ThHf3O8 [P-42m]
functional: an independent-particle absorption spectrum (r2SCAN, shifted to HSE06's gap)
absorption coefficient at 589 nm: 0.00 per μm
birefringence at a wavelength of 589 nm: 0.053
calculated blueshift of the optical absorption onset from the electronic band gap: 0.67 eV